Calculated properties

formula, theory, remark, Schottky barrier height for electrons [eV], Schottky barrier height for holes [eV]
Fm-3m LaSb(100) on I-42d MgGeP2(110), r²SCAN+rVV10 with HSE06 band edges, this method failed a lab check: a barrier's change between two metals on one substrate, 0.688, 1.40
single-layer PtSe2/Hf(10-10) interface, r²SCAN+rVV10 with HSE06 band edges, "the sheet didn't stay whole; this method failed a lab check: a barrier's change between two contacts, against spectra", 1.68, 0.0621